DFT results

compound; symmetry; case; theory; mean radial shift ⟨Δr⟩ of the defect's first neighbours (negative if inward) [angstrom]; largest atomic shift in the host crystal [angstrom]
Zr2NbMoC4; C2/m; neutral Zr-on-Nb antisite, 32-atom cell; GGA-PBE; 0.040; 0.044
NaTlO₂; R3̄m; neutral antisite Na on the Tl sublattice (Na(Tl)), 28-atom simulation cell; GGA-PBEsol; 0.122; 0.131
ordered In₀.₅Ga₀.₅AlO₃; R3; neutral missing In atom (v(In)), 40-atom simulation cell; GGA-PBE; 0.105; 0.235
MoSiC₂; P6₃mc; neutral missing C atom (v(C)) (next to 3 Mo and 1 Si), 32-atom simulation cell; GGA-PBE; 0.060; 0.588
ordered W₀.₅Mo₀.₅Si₂; P4/mmm; neutral antisite Si on the Mo sublattice (Si(Mo)), 24-atom simulation cell; GGA-PBE; 0.027; 0.036
MnCoSb₆; C2/m; neutral missing Sb atom (v(Sb)) (site 1 of 4), 32-atom simulation cell; GGA-PBEsol; -0.031; 0.402
ordered Sc₀.₈Al₀.₂N; R3̄m; neutral antisite Al on the Sc sublattice (Al(Sc)) (site 1 of 2), 40-atom simulation cell; GGA-PBE; -0.060; 0.060
galena (lead sulfide); -; neutral missing Pb atom (v(Pb)), 32-atom simulation cell; r²SCAN; 0.064; 0.079
AuCuAl4; Cccm; neutral Au vacancy, 36-atom cell; GGA-PBEsol; -0.126; 0.151
TaNbVN3; P3; neutral V-on-Ta antisite, 36-atom cell; GGA-PBEsol; -0.043; 0.047
Ba2IrO4; I4/mmm; neutral O vacancy (next to 2 Ir), 35-atom cell; r²SCAN; -0.159; 0.207
δ′-dititanium nitride; -; neutral missing N atom (v(N)), 30-atom simulation cell; GGA-PBEsol; 0.022; 0.073
ordered Zr₀.₅Ti₀.₅O₂; I4̄m2; neutral missing Zr atom (v(Zr)), 30-atom supercell at -1% (001) epitaxial strain; GGA-PBEsol; 0.162; 0.524
L11 PtCu; R-3m; neutral Pt-on-Cu antisite, 32-atom cell; GGA-PBE; 0.025; 0.050
rock-salt zirconium nitride; -; neutral missing Zr atom (v(Zr)), 32-atom simulation cell; r²SCAN; 0.071; 0.071
Nb₂CrB₂; P4/mbm; neutral missing Cr atom (v(Cr)), 30-atom simulation cell; GGA-PBE; -0.004; 0.078
β-diniobium nitride; P3̄1m; neutral missing Nb atom (v(Nb)), 27-atom simulation cell; GGA-PBEsol; 0.039; 0.122
TiTaC₂; R3̄m; neutral antisite Ta on the Ti sublattice (Ta(Ti)), 28-atom simulation cell; GGA-PBEsol; 0.016; 0.016
TaSTe; I-4m2; neutral S vacancy, 24-atom cell; r²SCAN; -0.058; 0.137
nickel monoaluminide; R3̄m; neutral antisite Ni on the Al sublattice (Ni(Al)), 32-atom simulation cell; GGA-PBE; -0.038; 0.096
SiGe; P63/mmc; neutral Ge vacancy, 32-atom cell; GGA-PBEsol; -0.171; 0.398
strontium hydride; Fm3̄m; neutral missing H atom (v(H)), 24-atom simulation cell; r²SCAN; 0.123; 0.183
Pb₂Pd₃As; R3̄m; neutral antisite Pd on the Pb sublattice (Pd(Pb)), 24-atom simulation cell; GGA-PBE; -0.075; 0.302
Pt₂Si₃; P6₃/mmc; neutral antisite Pt on the Si sublattice (Pt(Si)) (4-fold site), 30-atom simulation cell; GGA-PBEsol; 0.361; 0.473